Simulation summary

At the DFT-HSE06 level, FeAgCsF6 in Pnma shows a maximum absolute site-projected moment within Fe spheres of 4.09 Bohr magnetons, a maximum absolute site-projected moment within Ag spheres of 0.62 Bohr magnetons and a maximum absolute site-projected moment within F spheres of 0.20 Bohr magnetons.
According to r2SCAN+rVV10, NaRb2OBr in P4/mmm has an average Bader volume per Rb atom of 28.5 Å3, an average Bader volume per Na atom of 11.9 Å3, an average Bader volume per O atom of 23.2 Å3 and an average Bader volume per Br atom of 46.0 Å3.
According to DFT-r2SCAN, Sc5YAs6 in C2/m has an imaginary part of the dielectric constant due to interband transitions at 3 eV of 12 and an imaginary part of the dielectric constant due to interband transitions at 5 eV of 7.8.
According to r2SCAN+rVV10, BiCdSrI in R-3m has an average Bader volume per Sr atom of 21.1 Å3, an average Bader volume per Cd atom of 25.5 Å3, an average Bader volume per Bi atom of 43.8 Å3 and an average Bader volume per I atom of 56.5 Å3.
At the DFT-r2SCAN level, Au2Rh2Ba3 in C2/m shows a resistivity × MFP, worst axis of 60.7 ×10⁻¹⁶ Ω m².
According to DFT-r2SCAN, Na2YbC2O6F in C2/c has a b-axis hole effective mass of 34 mₑ.
At the r2SCAN+rVV10 level, Ba3S2 in R-3m shows a modulus of elasticity in shear of 5.6 GPa, a modulus of elasticity in tension of 15.6 GPa, a ν of 0.40, a density of 3.96 g/cm³, a modulus of hydrostatic compression of 25.5 GPa and a Ranganathan–Ostoja-Starzewski anisotropy index of 29.
According to DFT-r2SCAN, Zn4AuLa2Si3 in P-4m2 has an electric field gradient V_zz at La of -5.10 ×10²¹ V/m², a (V_xx − V_yy)/V_zz at the La site of 0.64, a La quadrupolar coupling constant C_Q (absolute value) of 25.4 MHz and a frequency of the uppermost La NQR line of 5.21 MHz.
At the DFT-r2SCAN level, Al16Pt9La2 in Immm shows a width of the hyperbolic region of 0.00 eV and an average interband dielectric loss factor ε″ over the 800–2500 nm band of 33.
According to DFT-r2SCAN, Sn3GaSr2 in Cm has a reflectance at 450 nm of 55 %, a reflectance at 550 nm of 52 %, a reflectance at 633 nm of 54 % and a reflectance at 650 nm of 54 %.
At the r2SCAN+rVV10 shifted to the HSE06 gap level, C22H18O8Zn in C2 shows a refractive index in the long-wavelength limit of 1.83, an ε_inf of 3.36, a n(589 nm) of 1.92, a zero-frequency electronic birefringence Δn(0) of 0.160, an optical birefringence at 589 nm of 0.198 and an Abbe no. of 10.
According to r2SCAN+rVV10, SnCd2Cs3Cl9 in P-3m1 has a mean net atomic charge of Cs from Bader analysis of 0.89 e, a mean net atomic charge of Cd from Bader analysis of 1.22 e, a mean net atomic charge of Sn from Bader analysis of 1.38 e and a mean net atomic charge of Cl from Bader analysis of -0.72 e.